DFT results

The F-Sr pair (F_O–Sr_Zr) in monoclinic zirconia (space group #14) (charge 0, spin 1/2, on the O site with 3 Zr at a mean 2.09 Å, about C1 symmetry, nucleus: Zr with 7 O at 2.04 to 2.31 Å, 3.94 Å from the atom with the most spin) was studied in PBEsol on HSE06 geometries (remark: this charge is never the stable one; the sign means little, as η is near 1), where its quadrupole coupling eQVzz/h of ⁹¹Zr equals -22.1 MHz.